Pd$_{3}$Fe (Pmmn) by MACE-MPA-0 (machine-learned potential) → lowest zone-center optical phonon frequency (negative if imaginary) 87.19 1/cm